Calculated properties

Task: estimate the RPBE on r²SCAN geometries result for Fe migration by the vacancy mechanism in MoC (P-6m2) (on C's site, paired with a vacancy of C) (remark: not checked against measurements).
Answer: solute-vacancy binding energy (positive if they attract) 0.31 eV

Q: What does HISS give for P on Si's site with added H near the interface of Al2O3 on Si(001) (3.2 Å into the Si from interface 1, the upper (001) face of Si against Al2O3) (remark: one site in one model; the passivant doesn't stay bonded at the defect; the same calculation in HSE06 missed its lab check)?
A: The transition level above valence band of Si (+2/0) is 0.27 eV.